Computed values

DFT-r2SCAN predicts that BaB2S4 in P21/c has a VB1–VB2 splitting of 0.00 eV. r2SCAN+U predicts that Zn2VO4 in C2/m has a bulk modulus B0 of 77 GPa. DFT-r2SCAN predicts that Sc4PtCu2Al in R-3m has an ε″ (interband, 3 eV) of 9.2 and an ε″ (interband, 5 eV) of 10. r2SCAN+rVV10 gives La7GeBi2N2 in I4/mmm an average La Bader charge of 1.29 e, an average Ge Bader charge of -1.94 e, an average Bi Bader charge of -1.74 e and an average N Bader charge of -1.81 e.